Computed values

compound	symmetry	case	theory	result
BaZnAsF	P4/nmm	temperature: 300	r²SCAN+rVV10	κL along the highest-κ direction at 300 K (r2SCAN, BTE) 5.34 W/(m K); vdW-corrected r2SCAN phonon thermal conductivity κph in the direction of poorest heat conduction at 300 K 3.62 W/(m K); κL,max/κL,min (r2SCAN+vdW, 300 K) 1.5; lattice contribution to the thermal conductivity at 300 K (directional average, single isotope per element, r2SCAN + BTE) 4.79 W/(m K); average frequency-normalised phonon broadening at 300 K from r2SCAN including dispersion interactions 2.0 %; relative coherence contribution to the lattice thermal conductivity at 300 K (BTE, r2SCAN) 3 %
SrNiCo2O6	C2/m	temperature: 300	r²SCAN+U	κL along the highest-κ direction at 300 K (r2SCAN, BTE) 49.53 W/(m K); smallest principal value of the lattice thermal conductivity tensor at 300 K calculated with the r²SCAN functional 7.23 W/(m K); κph anisotropy (most conductive over least conductive direction) at T = 300 K in r2SCAN 6.9; lattice contribution to the thermal conductivity at 300 K (directional average, single isotope per element, r2SCAN + BTE) 33.51 W/(m K); average frequency-normalised phonon linewidth at 300 K (Boltzmann transport, r2SCAN) 0.5 %; thermal-conductivity-weighted median phonon mean free path at 300 K from r2SCAN BTE calculations 36.7 nm
cubic NaCdSb	F4̄3m	temperature: 300	r2SCAN	κL along the highest-κ direction at 300 K (r2SCAN, BTE) 2.05 W/(m K); lattice contribution to the thermal conductivity at 300 K (directional average, single isotope per element, r2SCAN + BTE) 2.06 W/(m K); four-phonon scattering fraction for heat-carrying modes at 300 K from the Boltzmann transport equation with r2SCAN 10 %; thermal-conductivity-weighted median phonon mean free path at 300 K from r2SCAN BTE calculations 30.3 nm
half-Heusler ZrRuTe	-	temperature: 300	r2SCAN	κL along the highest-κ direction at 300 K (r2SCAN, BTE) 18.36 W/(m K); worst-direction phonon thermal conductivity kph at 300 K (Boltzmann transport, r2SCAN) 18.36 W/(m K); κL,max/κL,min at 300 K (r2SCAN, BTE) 1.00; lattice contribution to the thermal conductivity at 300 K (directional average, single isotope per element, r2SCAN + BTE) 20.15 W/(m K); average frequency-normalised phonon linewidth at 300 K (Boltzmann transport, r2SCAN) 0.3 %; relative coherence contribution to the lattice thermal conductivity at 300 K (BTE, r2SCAN) 1 %
rhombohedral Cu₂Th₉P₂O₁₆	R3̄m	temperature: 300	r2SCAN	κL along the highest-κ direction at 300 K (r2SCAN, BTE) 9.04 W/(m K); lattice contribution to the thermal conductivity at 300 K (directional average, single isotope per element, r2SCAN + BTE) 7.30 W/(m K); four-phonon scattering fraction for heat-carrying modes at 300 K from the Boltzmann transport equation with r2SCAN 8 %; thermal-conductivity-weighted median phonon mean free path at 300 K from r2SCAN BTE calculations 30.9 nm
monoclinic La₂O(CN₂)₂	C2/c	temperature: 300	r2SCAN	κL along the highest-κ direction at 300 K (r2SCAN, BTE) 3.62 W/(m K); lattice contribution to the thermal conductivity at 300 K (directional average, single isotope per element, r2SCAN + BTE) 3.33 W/(m K); four-phonon scattering fraction for heat-carrying modes at 300 K from the Boltzmann transport equation with r2SCAN 9 %; thermal-conductivity-weighted median phonon mean free path at 300 K from r2SCAN BTE calculations 29.8 nm
orthorhombic ZrSn₂O₆	Pnnm	temperature: 300, grain: 20	r2SCAN	κL along the highest-κ direction at 300 K (r2SCAN, BTE) 36.86 W/(m K); lattice contribution to the thermal conductivity at 300 K (directional average, single isotope per element, r2SCAN + BTE) 27.36 W/(m K); four-phonon scattering fraction for heat-carrying modes at 300 K from the Boltzmann transport equation with r2SCAN 4 %; thermal-conductivity-weighted median phonon mean free path at 300 K from r2SCAN BTE calculations 65.1 nm
Sr2UN3Br	P63/mmc	temperature: 300	r2SCAN	κL along the highest-κ direction at 300 K (r2SCAN, BTE) 6.48 W/(m K); lattice contribution to the thermal conductivity at 300 K (directional average, single isotope per element, r2SCAN + BTE) 4.94 W/(m K); four-phonon scattering fraction for heat-carrying modes at 300 K from the Boltzmann transport equation with r2SCAN 9 %; thermal-conductivity-weighted median phonon mean free path at 300 K from r2SCAN BTE calculations 31.8 nm
marcasite-type RuTe₂	-	temperature: 300	r2SCAN	κL along the highest-κ direction at 300 K (r2SCAN, BTE) 26.33 W/(m K); smallest principal value of the lattice thermal conductivity tensor at 300 K calculated with the r²SCAN functional 21.17 W/(m K); κph anisotropy (most conductive over least conductive direction) at T = 300 K in r2SCAN 1.2; lattice contribution to the thermal conductivity at 300 K (directional average, single isotope per element, r2SCAN + BTE) 26.80 W/(m K); mean relative phonon linewidth at 300 K (r2SCAN) 0.2 %; relative coherence contribution to the lattice thermal conductivity at 300 K (BTE, r2SCAN) 0.0 %
tetragonal BaCdAsF	P4/nmm	temperature: 300	r²SCAN+rVV10	κL along the highest-κ direction at 300 K (r2SCAN, BTE) 4.10 W/(m K); vdW-corrected r2SCAN phonon thermal conductivity κph in the direction of poorest heat conduction at 300 K 2.58 W/(m K); κL,max/κL,min (r2SCAN+vdW, 300 K) 1.6; lattice contribution to the thermal conductivity at 300 K (directional average, single isotope per element, r2SCAN + BTE) 3.61 W/(m K); average frequency-normalised phonon broadening at 300 K from r2SCAN including dispersion interactions 2.3 %; relative coherence contribution to the lattice thermal conductivity at 300 K (BTE, r2SCAN) 3 %
cubic LiZnSb	-	temperature: 300, grain: 50	r2SCAN	κL along the highest-κ direction at 300 K (r2SCAN, BTE) 4.54 W/(m K); worst-direction phonon thermal conductivity kph at 300 K (Boltzmann transport, r2SCAN) 4.54 W/(m K); κL,max/κL,min at 300 K (r2SCAN, BTE) 1.00; lattice contribution to the thermal conductivity at 300 K (directional average, single isotope per element, r2SCAN + BTE) 4.61 W/(m K); average frequency-normalised phonon linewidth at 300 K (Boltzmann transport, r2SCAN) 2.2 %; thermal-conductivity-weighted median phonon mean free path at 300 K from r2SCAN BTE calculations 15.3 nm
spinel MgRh₂O₄	-	temperature: 300	r2SCAN	κL along the highest-κ direction at 300 K (r2SCAN, BTE) 55.83 W/(m K); lattice contribution to the thermal conductivity at 300 K (directional average, single isotope per element, r2SCAN + BTE) 56.12 W/(m K); four-phonon scattering fraction for heat-carrying modes at 300 K from the Boltzmann transport equation with r2SCAN 3 %; thermal-conductivity-weighted median phonon mean free path at 300 K from r2SCAN BTE calculations 205.2 nm
monoclinic TiPN₃	C2/c	temperature: 300, grain: 20	r2SCAN	κL along the highest-κ direction at 300 K (r2SCAN, BTE) 23.72 W/(m K); worst-direction phonon thermal conductivity kph at 300 K (Boltzmann transport, r2SCAN) 15.43 W/(m K); κL,max/κL,min at 300 K (r2SCAN, BTE) 1.54; lattice contribution to the thermal conductivity at 300 K (directional average, single isotope per element, r2SCAN + BTE) 19.49 W/(m K); average frequency-normalised phonon linewidth at 300 K (Boltzmann transport, r2SCAN) 1.0 %; relative coherence contribution to the lattice thermal conductivity at 300 K (BTE, r2SCAN) 3 %
triclinic LiSrAl₃N₄	P1̄	-	r2SCAN	κL along the highest-κ direction at 300 K (r2SCAN, BTE) 7.94 W/(m K); thermal-conductivity-weighted median phonon mean free path at 300 K from r2SCAN BTE calculations 74.7 nm; lattice contribution to the thermal conductivity at 300 K (directional average, single isotope per element, r2SCAN + BTE) 6.81 W/(m K); four-phonon scattering fraction for heat-carrying modes at 300 K from the Boltzmann transport equation with r2SCAN 6 %
cubic Cs₂RbSbO₃	P2₁3	temperature: 300	r2SCAN	κL along the highest-κ direction at 300 K (r2SCAN, BTE) 0.57 W/(m K); lattice contribution to the thermal conductivity at 300 K (directional average, single isotope per element, r2SCAN + BTE) 0.57 W/(m K); four-phonon scattering fraction for heat-carrying modes at 300 K from the Boltzmann transport equation with r2SCAN 12 %; thermal-conductivity-weighted median phonon mean free path at 300 K from r2SCAN BTE calculations 16.2 nm
tetragonal DyThSbO₂	P4/nmm	temperature: 300	r2SCAN	κL along the highest-κ direction at 300 K (r2SCAN, BTE) 8.98 W/(m K); lattice contribution to the thermal conductivity at 300 K (directional average, single isotope per element, r2SCAN + BTE) 6.90 W/(m K); four-phonon scattering fraction for heat-carrying modes at 300 K from the Boltzmann transport equation with r2SCAN 8 %; thermal-conductivity-weighted median phonon mean free path at 300 K from r2SCAN BTE calculations 18.6 nm
orthorhombic KAsO₂	Pbcm	temperature: 300	r2SCAN	κL along the highest-κ direction at 300 K (r2SCAN, BTE) 5.27 W/(m K); lattice contribution to the thermal conductivity at 300 K (directional average, single isotope per element, r2SCAN + BTE) 2.55 W/(m K); four-phonon scattering fraction for heat-carrying modes at 300 K from the Boltzmann transport equation with r2SCAN 21 %; thermal-conductivity-weighted median phonon mean free path at 300 K from r2SCAN BTE calculations 9.6 nm
monoclinic Sm₂VO₄(PO₄)	C2/m	-	r2SCAN	κL along the highest-κ direction at 300 K (r2SCAN, BTE) 9.23 W/(m K); thermal-conductivity-weighted median phonon mean free path at 300 K from r2SCAN BTE calculations 44.1 nm; lattice contribution to the thermal conductivity at 300 K (directional average, single isotope per element, r2SCAN + BTE) 7.67 W/(m K); four-phonon scattering fraction for heat-carrying modes at 300 K from the Boltzmann transport equation with r2SCAN 6 %
cubic Li₆MgTiN₄	P4̄3m	temperature: 300	r2SCAN	κL along the highest-κ direction at 300 K (r2SCAN, BTE) 11.82 W/(m K); lattice contribution to the thermal conductivity at 300 K (directional average, single isotope per element, r2SCAN + BTE) 12.03 W/(m K); four-phonon scattering fraction for heat-carrying modes at 300 K from the Boltzmann transport equation with r2SCAN 9 %; thermal-conductivity-weighted median phonon mean free path at 300 K from r2SCAN BTE calculations 28.1 nm
LiZnVO4	Cmcm	temperature: 300	r2SCAN	κL along the highest-κ direction at 300 K (r2SCAN, BTE) 4.55 W/(m K); lattice contribution to the thermal conductivity at 300 K (directional average, single isotope per element, r2SCAN + BTE) 4.29 W/(m K); four-phonon scattering fraction for heat-carrying modes at 300 K from the Boltzmann transport equation with r2SCAN 9 %; thermal-conductivity-weighted median phonon mean free path at 300 K from r2SCAN BTE calculations 17.0 nm; a-axis lattice thermal conductivity at 300 K (r2SCAN, phonon BTE) 4.25 W/(m K); lattice thermal cond. κ_latt ∥ b (T = 300 K, r2SCAN, Boltzmann eq.) 3.98 W/(m K)
tetragonal Sr₂MgWO₆	I4/m	temperature: 300	r2SCAN	κL along the highest-κ direction at 300 K (r2SCAN, BTE) 2.95 W/(m K); lattice contribution to the thermal conductivity at 300 K (directional average, single isotope per element, r2SCAN + BTE) 2.69 W/(m K); four-phonon scattering fraction for heat-carrying modes at 300 K from the Boltzmann transport equation with r2SCAN 19 %; thermal-conductivity-weighted median phonon mean free path at 300 K from r2SCAN BTE calculations 2.6 nm
rhombohedral CoRh(BO₃)₂	R3̄	temperature: 300, grain: 20	r2SCAN	κL along the highest-κ direction at 300 K (r2SCAN, BTE) 64.44 W/(m K); lattice contribution to the thermal conductivity at 300 K (directional average, single isotope per element, r2SCAN + BTE) 60.21 W/(m K); four-phonon scattering fraction for heat-carrying modes at 300 K from the Boltzmann transport equation with r2SCAN 2 %; thermal-conductivity-weighted median phonon mean free path at 300 K from r2SCAN BTE calculations 163.2 nm
huntite (CaMg₃(CO₃)₄)	-	-	r2SCAN	κL along the highest-κ direction at 300 K (r2SCAN, BTE) 3.91 W/(m K); thermal-conductivity-weighted median phonon mean free path at 300 K from r2SCAN BTE calculations 6.1 nm; lattice contribution to the thermal conductivity at 300 K (directional average, single isotope per element, r2SCAN + BTE) 3.48 W/(m K); four-phonon scattering fraction for heat-carrying modes at 300 K from the Boltzmann transport equation with r2SCAN 36 %
monoclinic LiBaLuS₃	C2/m	-	r2SCAN	κL along the highest-κ direction at 300 K (r2SCAN, BTE) 3.53 W/(m K); thermal-conductivity-weighted median phonon mean free path at 300 K from r2SCAN BTE calculations 46.6 nm; lattice contribution to the thermal conductivity at 300 K (directional average, single isotope per element, r2SCAN + BTE) 2.66 W/(m K); four-phonon scattering fraction for heat-carrying modes at 300 K from the Boltzmann transport equation with r2SCAN 9 %